Q: What does PBEsol give for La2ScAlO6 (C2/m, No. 12)?
A: The conduction-band effective mass is 0.89 m_e.

Task: estimate the PBEsol result for wurtzite SnC (P63mc) (-0.75% biaxial strain in the (0001) plane).
Answer: conduction-band effective mass 0.10 m_e

Q: What does GLLB-SC give for LiC (Immm, No. 71) (+2% isotropic strain within the (010) plane) (remark: doubtful: the differences between the cells may be largely numerical noise or rounding)?
A: The conduction-band effective mass is 0.73 m_e.

Q: What does mBJ give for GeSiO4 (P2) (-0.5% uniaxial strain along [001])?
A: The conduction-band effective mass is 0.63 m_e.

Task: estimate the PBE result for LaYSc2O6 (Pm, No. 6) (at 1.5 gigapascals) (remark: doubtful).
Answer: conduction-band effective mass 1.15 m_e

Q: What does r2SCAN give for Ag2LiScCl6 (Fm-3m, No. 225) (at 4.5 gigapascals)?
A: The conduction-band effective mass is 0.36 m_e.

Q: What does PBEsol give for ordered Hf0.75Zr0.25O2 (I-42m, No. 121)?
A: The conduction-band effective mass is 0.83 m_e.

Q: What does LDA give for defect chalcopyrite mercury gallium selenide?
A: The conduction-band effective mass is 0.10 m_e.

Task: estimate the GLLB-SC result for α-lithium metaborate.
Answer: conduction-band effective mass 0.66 m_e

Q: What does LDA give for ordered Al0.5Ga0.5BN2 (P-42m, No. 111)?
A: The conduction-band effective mass is 0.53 m_e.

Task: estimate the r2SCAN result for GaIn6P7 (R3m, No. 160).
Answer: conduction-band effective mass 0.11 m_e

Task: estimate the PBEsol result for AuAsP2S7 (C2, No. 5).
Answer: conduction-band effective mass 0.48 m_e

Experimentally, GaP (F-43m) has an electron mass of 0.25 m_e (n-type, cyclotron mass, B along [100], pulsed-field cyclotron resonance).
Task: estimate the LDA result for wurtzite GaP (P63mc).
Answer: conduction-band effective mass 0.17 m_e

Task: estimate the PBE+D3 result for BaO6BrCl (Cc) (+2.4% biaxial strain in the (010) plane) (remark: doubtful).
Answer: conduction-band effective mass 1.73 m_e

Q: What does PBE give for In3Ga2BN6 (P3m1) (at 7.5 GPa) (remark: doubtful: the gap is so narrow that the bands may be inverted)?
A: The conduction-band effective mass is 0.08 m_e.

Q: What does PBEsol give for LaLuAl2O6 (I-42m) (+2.4% biaxial strain in the (100) plane)?
A: The conduction-band effective mass is 0.73 m_e.

Q: What does PBE+D3(BJ) give for ordered GaSe0.25S0.75 (P-6m2, No. 187)?
A: The conduction-band effective mass is 0.18 m_e.

Q: What does r2SCAN give for Ga3AlAs3Sb (Cm)?
A: The conduction-band effective mass is 0.08 m_e.

Task: estimate the mBJ result for ordered Ga0.6Al0.4P0.4As0.6 (Imm2, No. 44) (remark: doubtful).
Answer: conduction-band effective mass 0.16 m_e

Task: estimate the rev-vdW-DF2 result for hexagonal boron nitride (uniaxial strain ε = +0.8% along [11-20]).
Answer: conduction-band effective mass 0.52 m_e

Q: What does PBEsol give for a two-dimensional crystal of magnesium alanate (MgAl2H8) (biaxially strained in plane by +1%)?
A: The conduction-band effective mass is 0.39 m_e.

Q: What does PW91 give for Y3In2Al3N8 (Cm, No. 8) (-0.8% isotropic strain within the (001) plane) (remark: doubtful)?
A: The conduction-band effective mass is 0.48 m_e.

Task: estimate the AM05 result for Pb3ZnSeTe3 (R3m, No. 160).
Answer: conduction-band effective mass 0.52 m_e

Q: What does PBE give for magnesium niobate (MgNb2O6) (Cmmm, No. 65) (remark: doubtful)?
A: The conduction-band effective mass is 1.04 m_e.

Q: What does optB88-vdW give for PbHgS2 (P3m1)?
A: The conduction-band effective mass is 0.24 m_e.

Q: What does LAK give for Ba2AlTaO6 (P4/mmm) (remark: doubtful)?
A: The conduction-band effective mass is 0.47 m_e.

Q: What does mBJ give for Pb8S3Se5 (Pm) (-1.6% biaxial strain in the (001) plane) (remark: doubtful)?
A: The conduction-band effective mass is 0.22 m_e.

Q: What does PBE give for Pb3S2Se (P-3m1) (remark: doubtful)?
A: The conduction-band effective mass is 0.15 m_e.

Q: What does PBE give for CaZn3O4 (Pm)?
A: The conduction-band effective mass is 0.22 m_e.

Task: estimate the PBEsol result for Hf8O13 (R-3, No. 148) (+1.6% biaxial strain in (10-10), no Poisson relaxation).
Answer: conduction-band effective mass 0.47 m_e

Task: estimate the PBE result for LaSi2NbO8 (I-4m2) (+2.4% biaxial strain in the (100) plane, other dimensions held) (remark: doubtful: the k-points may have missed a band edge, or a crossing of bands).
Answer: conduction-band effective mass 2.62 m_e

Task: estimate the PBE result for lithium niobate (LiNbO3) (C2/m, No. 12) (-0.75% isotropic strain within the (010) plane) (remark: doubtful).
Answer: conduction-band effective mass 3.93 m_e